First-principles data

At the PET-MAD-S 1.6 (machine-learned potential) level, SrRuRhSi2 (I-4m2, No. 119) shows a C44 of 66.82 GPa, a Poisson's ratio (Voigt–Reuss–Hill average) of 0.183, a polycrystalline longitudinal elastic wave velocity vl of 5.039 km/s, a vt (polycrystal) of 3.138 km/s and a ΘD (elastic) of 391.5 K.
According to GGA-PBEsol, MgZrPdZn (F-43m) has a C44 of 66.42 GPa, a Poisson's ratio (Voigt–Reuss–Hill average) of 0.326, a polycrystalline longitudinal elastic wave velocity vl of 4.977 km/s, a vt (polycrystal) of 2.529 km/s and a ΘD (elastic) of 328.5 K.
At the MACE-MPA-0 (machine-learned potential) level, Ba5CaMg4 (P4/mmm, No. 123) shows a C44 of 17.16 GPa, a Poisson's ratio (Voigt–Reuss–Hill average) of 0.214, a polycrystalline longitudinal elastic wave velocity vl of 3.171 km/s, a vt (polycrystal) of 1.913 km/s and a ΘD (elastic) of 179.9 K.
At the EAM (force field) level, Pt7Pd2 (P-31m, No. 162) shows a C44 of 57.26 GPa, a Poisson's ratio (Voigt–Reuss–Hill average) of 0.394, a polycrystalline longitudinal elastic wave velocity vl of 4.333 km/s, a vt (polycrystal) of 1.811 km/s and a ΘD (elastic) of 247.8 K.
According to r²SCAN, chalcopyrite ZnGeSb2 (I-42d, No. 122) has a C44 of 41.90 GPa, a max. Γ phonon freq. (computed cell) of 229.1 cm-1, a Poisson's ratio (Voigt–Reuss–Hill average) of 0.246, a polycrystalline longitudinal elastic wave velocity vl of 4.161 km/s, a vt (polycrystal) of 2.416 km/s and a ΘD (elastic) of 262.1 K.
According to MACE-MPA-0+D3(BJ) (machine-learned potential), Cu2CdO4 (I41/a, No. 88) has a C44 of 45.45 GPa and a Poisson's ratio (Voigt–Reuss–Hill average) of 0.344.
According to EAM (force field), WPt5 (R32) has a C44 of 27.94 GPa, a Poisson's ratio (Voigt–Reuss–Hill average) of 0.411, a polycrystalline longitudinal elastic wave velocity vl of 3.745 km/s, a vt (polycrystal) of 1.458 km/s and a ΘD (elastic) of 196.6 K.
At the PET-OMat-S (machine-learned potential) level, φ-AgIn2 (I4/mcm, No. 140) shows a C44 of 7.33 GPa, a Poisson's ratio (Voigt–Reuss–Hill average) of 0.418, a polycrystalline longitudinal elastic wave velocity vl of 2.774 km/s, a vt (polycrystal) of 1.042 km/s and a ΘD (elastic) of 123.1 K.
At the GGA-PBEsol level, Rh3Ni (Pm-3m, No. 221) shows a C44 of 178.2 GPa, a maximum local spin moment of 0.803 μ_B, a Poisson's ratio (Voigt–Reuss–Hill average) of 0.276, a polycrystalline longitudinal elastic wave velocity vl of 6.233 km/s, a vt (polycrystal) of 3.469 km/s and a ΘD (elastic) of 490.5 K.
According to PET-MAD-S 1.6 (machine-learned potential), IrPtSn4 (P4/mmm) has a C44 of 30.69 GPa, a Poisson's ratio (Voigt–Reuss–Hill average) of 0.347, a polycrystalline longitudinal elastic wave velocity vl of 3.567 km/s, a vt (polycrystal) of 1.727 km/s and a ΘD (elastic) of 206.2 K.
At the r²SCAN level, NbMnAs (P-62m, No. 189) (remark: not the ground state; doubtful) shows a C44 of 90.92 GPa, a Poisson's ratio (Voigt–Reuss–Hill average) of 0.298, a polycrystalline longitudinal elastic wave velocity vl of 5.256 km/s, a vt (polycrystal) of 2.820 km/s and a ΘD (elastic) of 376.6 K.
According to PET-OMat-S (machine-learned potential), MgZnGe2P4 (I-4, No. 82) has a C44 of 51.30 GPa, a max. Γ phonon freq. (computed cell) of 386.0 cm-1, a Poisson's ratio (Voigt–Reuss–Hill average) of 0.259, a polycrystalline longitudinal elastic wave velocity vl of 5.882 km/s, a vt (polycrystal) of 3.355 km/s and a ΘD (elastic) of 399.0 K.
According to DFT-LDA, CsGaBiH (P3m1, No. 156) has a C44 of 17.70 GPa, a Poisson's ratio (Voigt–Reuss–Hill average) of 0.262, a polycrystalline longitudinal elastic wave velocity vl of 2.822 km/s, a vt (polycrystal) of 1.602 km/s and a ΘD (elastic) of 175.1 K.
At the PET-OMat-S (machine-learned potential) level, Ti3Co2Au3 (P-62m, No. 189) shows a C44 of 50.86 GPa, a Poisson's ratio (Voigt–Reuss–Hill average) of 0.331, a polycrystalline longitudinal elastic wave velocity vl of 4.491 km/s, a vt (polycrystal) of 2.255 km/s and a ΘD (elastic) of 303.9 K.
At the HISS level, SrCaZnN2 (I4mm, No. 107) shows a C44 of 26.06 GPa, a Poisson's ratio (Voigt–Reuss–Hill average) of 0.279, a polycrystalline longitudinal elastic wave velocity vl of 5.752 km/s, a vt (polycrystal) of 3.186 km/s and a ΘD (elastic) of 407.0 K.
According to r²SCAN+D3(BJ), Ge3SSe5 (P31m, No. 157) has a C44 of 9.32 GPa and a Poisson's ratio (Voigt–Reuss–Hill average) of 0.249.
According to MACE-MPA-0 (machine-learned potential), TiCo2Pt (P4/mmm) has a C44 of 148.0 GPa and a Poisson's ratio (Voigt–Reuss–Hill average) of 0.280.
According to r²SCAN, Cs2RuCl4Br2 (I4/mmm, No. 139) (remark: doubtful: the run may have ended in a false, metastable or unconverged electronic or spin state) has a C44 of 8.33 GPa and a max. Γ phonon freq. (computed cell) of 336.4 cm-1.
According to PET-MAD-S 1.6 (machine-learned potential), TaIr2Ga (I4/mmm) has a C44 of 93.58 GPa, a Poisson's ratio (Voigt–Reuss–Hill average) of 0.305, a polycrystalline longitudinal elastic wave velocity vl of 4.713 km/s, a vt (polycrystal) of 2.495 km/s and a ΘD (elastic) of 335.6 K.
According to CHGNet 0.3.0 (machine-learned potential), CoCuO3 (R-3) has a C44 of 20.42 GPa, a Poisson's ratio (Voigt–Reuss–Hill average) of 0.405, a polycrystalline longitudinal elastic wave velocity vl of 5.138 km/s, a vt (polycrystal) of 2.051 km/s and a ΘD (elastic) of 327.5 K.
According to SevenNet-0+D3(BJ) (machine-learned potential), LaAlB2O6 (R-3, No. 148) has a C44 of 46.29 GPa and a Poisson's ratio (Voigt–Reuss–Hill average) of 0.316.
At the SevenNet-l3i5+D3(BJ) (machine-learned potential) level, Li2HOCl (P4mm) shows a C44 of 28.57 GPa and a Poisson's ratio (Voigt–Reuss–Hill average) of 0.258.
At the GFN1-xTB (tight binding) level, wurtzite SiGe shows a C44 of 29.96 GPa, a Poisson's ratio (Voigt–Reuss–Hill average) of 0.284, a polycrystalline longitudinal elastic wave velocity vl of 5.920 km/s, a vt (polycrystal) of 3.252 km/s and a ΘD (elastic) of 378.6 K.
According to PET-OMat-S (machine-learned potential), La6IrCo (R-3, No. 148) has a C44 of 12.21 GPa, a Poisson's ratio (Voigt–Reuss–Hill average) of 0.347, a polycrystalline longitudinal elastic wave velocity vl of 2.767 km/s, a vt (polycrystal) of 1.339 km/s and a ΘD (elastic) of 138.0 K.
At the SevenNet-l3i5 (machine-learned potential) level, Zr4PdAg (P4/mmm, No. 123) shows a C44 of 31.76 GPa, a Poisson's ratio (Voigt–Reuss–Hill average) of 0.387, a polycrystalline longitudinal elastic wave velocity vl of 4.244 km/s, a vt (polycrystal) of 1.821 km/s and a ΘD (elastic) of 222.2 K.
At the GGA-PBEsol level, Ca3Ag3PSb2 (P-62m, No. 189) shows a C44 of 39.04 GPa, a Poisson's ratio (Voigt–Reuss–Hill average) of 0.255, a polycrystalline longitudinal elastic wave velocity vl of 4.352 km/s, a vt (polycrystal) of 2.497 km/s and a ΘD (elastic) of 292.9 K.
According to PET-OMAD-S (machine-learned potential), Mg2Pt4Pd2B (I4/mmm, No. 139) has a C44 of 51.42 GPa, a Poisson's ratio (Voigt–Reuss–Hill average) of 0.347, a polycrystalline longitudinal elastic wave velocity vl of 4.287 km/s, a vt (polycrystal) of 2.074 km/s and a ΘD (elastic) of 285.0 K.
At the MACE-MPA-0 (machine-learned potential) level, Ti4Co3Pd (R-3m) shows a C44 of 13.26 GPa, a Poisson's ratio (Voigt–Reuss–Hill average) of 0.444, a polycrystalline longitudinal elastic wave velocity vl of 5.017 km/s, a vt (polycrystal) of 1.592 km/s and a ΘD (elastic) of 224.1 K.
According to PET-OMat-S (machine-learned potential), Zr5FeZn4 (P4/mmm) has a C44 of 24.33 GPa, a Poisson's ratio (Voigt–Reuss–Hill average) of 0.385, a polycrystalline longitudinal elastic wave velocity vl of 4.529 km/s, a vt (polycrystal) of 1.962 km/s and a ΘD (elastic) of 251.2 K.
According to PET-OMAD-S (machine-learned potential), TiW8 (I4/mmm, No. 139) has a C44 of 111.4 GPa, a Poisson's ratio (Voigt–Reuss–Hill average) of 0.323, a polycrystalline longitudinal elastic wave velocity vl of 4.789 km/s, a vt (polycrystal) of 2.449 km/s and a ΘD (elastic) of 326.4 K.
According to PET-OMAD-S (machine-learned potential), CdAlSbSe (R3m) has a C44 of 17.69 GPa, a Poisson's ratio (Voigt–Reuss–Hill average) of 0.320, a polycrystalline longitudinal elastic wave velocity vl of 3.946 km/s, a vt (polycrystal) of 2.031 km/s and a ΘD (elastic) of 221.7 K.
At the MACE-MPA-0 (machine-learned potential) level, Mg8Ag6Sn (R-3) shows a C44 of 20.99 GPa, a Poisson's ratio (Voigt–Reuss–Hill average) of 0.307, a polycrystalline longitudinal elastic wave velocity vl of 3.931 km/s, a vt (polycrystal) of 2.076 km/s and a ΘD (elastic) of 247.9 K.